When the phosphorus interstitial in cobalt disilicide (CoSi₂) [Fm3̄m, #225] (host Co forced off its site and replaced there by P, exposed to 1 bar P2 gas, compound formation suppressed) is calculated with r²SCAN+rVV10 on rescaled r²SCAN geometries (remark: not checked against measurements), the base-10 logarithm of the solid solubility of phosphorus at 100 °C in atoms per matrix atom is -4.9, the base-10 logarithm of the solid solubility of phosphorus at 400 °C in atoms per matrix atom is -4.6 and the base-10 logarithm of the solid solubility of phosphorus at 800 °C in atoms per matrix atom is -4.5.
We ran r²SCAN+rVV10 on rescaled r²SCAN geometries on the phosphorus interstitial in dinickel silicide (Ni₂Si) [Pnma, #62] (P_Si plus the kicked-out Si atom, p_PH₃ = p_H₂ = 1 bar, competing compounds not considered) (remark: not checked against measurements; the lowest interstitial has a host atom off its site, which may take a high barrier to reach; in the undisturbed crystal it would dissolve less, bind to vacancies more strongly and perhaps move faster) and found that its base-10 logarithm of the solid solubility of phosphorus at 100 °C in atoms per matrix atom is -41.8, its base-10 logarithm of the solid solubility of phosphorus at 400 °C in atoms per matrix atom is -23.1 and its base-10 logarithm of the solid solubility of phosphorus at 800 °C in atoms per matrix atom is -14.3.
When interstitial P in Ti [P63/mmc] (under 1 bar each of PH3 and H2, if no compound forms) is calculated with RPBE on rescaled r²SCAN geometries (remark: not checked against measurements; beyond the dilute limit, so only a formal value), the base-10 logarithm of the solid solubility of phosphorus at 100 °C in atoms per matrix atom is 12.3, the base-10 logarithm of the solid solubility of phosphorus at 400 °C in atoms per matrix atom is 7.1 and the base-10 logarithm of the solid solubility of phosphorus at 800 °C in atoms per matrix atom is 4.8.
We ran DFT-r2SCAN on interstitial P in Pt [Fm-3m] (under 1 bar of P2, if no compound forms) (remark: not checked against measurements; run without spin, though r2SCAN would give the crystal moments) and found that its base-10 logarithm of the solid solubility of phosphorus at 800 °C in atoms per matrix atom is -3.0.
We ran PBEsol on rescaled RPBE geometries on interstitial P in Co [P63/mmc] (ferromagnetic, under 1 bar of P2, if no compound forms) (remark: not checked against measurements) and found that its base-10 logarithm of the solid solubility of phosphorus at 100 °C in atoms per matrix atom is -15.8, its base-10 logarithm of the solid solubility of phosphorus at 400 °C in atoms per matrix atom is -10.6 and its base-10 logarithm of the solid solubility of phosphorus at 800 °C in atoms per matrix atom is -8.1.
We ran PBEsol on rescaled r²SCAN geometries on the phosphorus interstitial in titanium trialuminide (TiAl₃) [I4/mmm, #139] (p(P2) = 1 bar, compound formation neglected) (remark: not checked against measurements) and found that its base-10 logarithm of the solid solubility of phosphorus at 100 °C in atoms per matrix atom is -8.5, its base-10 logarithm of the solid solubility of phosphorus at 400 °C in atoms per matrix atom is -6.9 and its base-10 logarithm of the solid solubility of phosphorus at 800 °C in atoms per matrix atom is -6.1.
When interstitial P in Ni3Al [Pm-3m] (under 1 bar of P2, if no compound forms) is calculated with RPBE on rescaled r²SCAN geometries (remark: not checked against measurements; run without spin, though r2SCAN would give the crystal moments; beyond the dilute limit, so only a formal value), the base-10 logarithm of the solid solubility of phosphorus at 100 °C in atoms per matrix atom is -0.6.